Be2HgZnTeSe3 in Cm, +1.6% biaxial strain in the (001) plane, other dimensions held by r2SCAN meta-GGA => m<sub>h</sub>* (harmonic average over directions) 0.331 m0, energy difference ΔE with respect to the unstrained lattice 5.114 meV atom⁻¹, average in-plane stress (tensile positive) 2.211 GPa